Computed values

compound; case; functional; remark; ν̃_harm [cm-1]
α-cristobalite SiO2(101) surface with 4.9 single silanol groups per nm²; band of the Si-O stretch of OH bonded to Hf and Si (one mode per cell) at the reacting site after the step O-HfBr3* + NH3 → O-HfBr2(NH2)* + HBr (earlier: HfBr4 binds at O-H and loses Br as HBr), computational cell 1.6 nm² in area; GGA-PBEsol; "such values missed their lab check in r2SCAN+rVV10; another conformer than in r2SCAN+rVV10; the product may have lower forms"; 810